Computed values

monoclinic ZrO2 (P21/c), C on O's site, charge +1, spin 1/2, on the O site with 3 Zr at a mean 2.09 Å, about C1 symmetry, nucleus: Zr with 6 O at 2.05 to 2.30 Å and 1 C at 2.50 Å, 2.5 Å from the atom with the most spin; HSE (remark: this charge is never the stable one); f-projected spin magnetization within the atom's PAW sphere: 0.001 electrons